{"compound": "triclinic Cs2PaNp3O12", "space_group": "P-1, triclinic", "method": "DFT-r2SCAN", "net magnetic moment [μB per atom]": 0.1}
{"compound": "rhombohedral CaZr2Zn9", "space_group": "R-3m, rhombohedral", "method": "DFT-r2SCAN", "net magnetic moment [μB per atom]": 0.2}
{"compound": "rhombohedral NaZn(CO3)2", "space_group": "R-3, rhombohedral", "method": "DFT-r2SCAN", "net magnetic moment [μB per atom]": 0.1}
{"compound": "Fe2VBr8", "space_group": "C2/m", "method": "r2SCAN+U+rVV10", "net magnetic moment [μB per atom]": 0.0}
{"compound": "trigonal RbYPuCl6", "space_group": "P-31c, trigonal", "method": "r2SCAN+U", "net magnetic moment [μB per atom]": 0.7}
{"compound": "tetragonal ScFe2B2C", "space_group": "I4/mmm, tetragonal", "method": "DFT-r2SCAN", "net magnetic moment [μB per atom]": 0.0}
{"compound": "rhombohedral HgMnS2", "space_group": "R-3m, rhombohedral", "method": "DFT-r2SCAN", "net magnetic moment [μB per atom]": 0.0}
{"compound": "Tl3Cu2PdBr8", "space_group": "P-3m1", "method": "r2SCAN+U+rVV10", "net magnetic moment [μB per atom]": 0.0}
{"compound": "monoclinic CrNi3P4", "space_group": "Pm, monoclinic", "method": "DFT-r2SCAN", "net magnetic moment [μB per atom]": 0.0}
{"compound": "tetragonal YMn9Si2", "space_group": "I4_1/amd, tetragonal", "method": "DFT-r2SCAN", "net magnetic moment [μB per atom]": 0.3}
{"compound": "monoclinic BaFeO2Br", "space_group": "C2/m, monoclinic", "method": "r2SCAN+U", "net magnetic moment [μB per atom]": 0.0}
{"compound": "tetragonal Rb3Np2O5F2", "space_group": "I4/mmm, tetragonal", "method": "DFT-r2SCAN", "net magnetic moment [μB per atom]": 0.4}
{"compound": "hexagonal V4SnGeC2", "space_group": "P-6m2, hexagonal", "method": "DFT-r2SCAN", "net magnetic moment [μB per atom]": 0.1}
{"compound": "Rb3Bi2ZrTe6", "space_group": "C2/m", "method": "r2SCAN+rVV10", "net magnetic moment [μB per atom]": 0.1}
{"compound": "orthorhombic copper(II) fluoride", "space_group": "Pbcn, orthorhombic", "method": "DFT-r2SCAN", "net magnetic moment [μB per atom]": 0.0}
{"compound": "tetragonal MoPd5Zn4", "space_group": "P4/mmm, tetragonal", "method": "DFT-r2SCAN", "net magnetic moment [μB per atom]": 0.0}